BaPtGa2 (R-3m); SevenNet-l3i5 (machine-learned potential); G_VRH 17.30 GPa; Hill-averaged Young's modulus 47.47 GPa; elastic stiffness coefficient c11 112.5 GPa; elastic stiffness coefficient c12 70.87 GPa; elastic stiffness coefficient c13 33.23 GPa; elastic stiffness coefficient c33 80.26 GPa
Cu2Sc2Zn3 (#12), Ga atom occupying a Zn lattice site (12-fold site), 1 in 12; PBEsol; density of states within about 0.4 eV of the Fermi energy 0.605 states/eV per atom
C4LaY (#129); r2SCAN; lattice parameter a 3.831 Å; unit-cell parameter c 12.74 Å; volumetric mass density 4.897 g/cm³; average nearest-neighbor distance 1.706 Å; average nearest-neighbor distance around La (CN = 10) 2.757 Å
Cr2N5W3 (#187), neutral W-site vacancy (site 1 of 2), 40-atom cell, from the pure elements; HSE06 (remark: doubtful: it includes the strain energy of another functional's geometry); formation energy -1.49 eV
Hf3Se2 (I4/mmm); rVV10; heat of formation -0.87 eV per atom
Cs2Se4TlV (#121); r2SCAN+SOC (remark: doubtful); hole eff. mass (directional harmonic avg.) 1.608 mₑ
CoCrNb2 (#123); r2SCAN+rVV10; calculated energy band gap 0.00 eV
PtS10Sn4 (#164), Se atom occupying a S lattice site (site 3 of 5), 1 in 30; MACE-MPA-0+D3(BJ) (machine-learned potential); ΔE_sub 0.25 eV
Zn4Hg4SeSTe6 (Cm); PET-OMAD-S (machine-learned potential); ω_max(Γ) of the simulation cell 290.6 cm⁻¹; E_mix (ref. Zn2Hg2STe3 and Zn2Hg2SeTe3, both R3m) -0.365 meV/atom
RhCu2Al3 (P4/mmm); PBEsol; lowest Γ-point phonon frequency excluding acoustic modes (imaginary reported as negative) 116.5 cm⁻¹
Nb2Ta8Zr (#12); PET-MAD-S 1.6 (machine-learned potential); heat of formation 0.03 eV per atom
(10-10)-oriented Ga5IrSc3 surface (#189), 22.8 Å film; PBEsol; E_surf 1.66 J/m²
(010)-oriented CaO8Ti2W surface (#12), 9.6 Å film; HSEsol+SOC; calculated energy band gap 3.19 eV
Zr2Cu2Ga3 (P21/m), neutral Cu-on-Ga antisite (3-fold site), 28-atom cell; HISS; density of states within about 0.4 eV of the Fermi energy 0.372 states/eV per atom
IrSbS (Pca21), (010) surface, 12.0 Å film; PBEsol; ionization potential (IP) 4.77 eV
Ti8C4O3 (C2/m); r2SCAN; density of states within about 0.4 eV of the Fermi energy 0.410 states/eV per atom